When a complex of the vacancy and a substitutional Sb dopant (v_Ge–Sb_Ge) in germanium (Ge) (at the measured lattice, charge -1, spin 1, about C3v symmetry, nucleus: Ge with 4 Ge at 2.45 to 2.50 Å, 2.5 Å from the atom with the most spin, mean of 6 alike) is calculated with r²SCAN on HSE06 geometries (remark: the ground state is unsure; probably depends on the cell's size; the isotropic part lacks core polarization), the ⁷³Ge Fermi contact hyperfine interaction is -6.76 MHz and the uniaxial part (A∥ − A_iso)/2 of the Ge-73 hyperfine tensor is -1.41 MHz.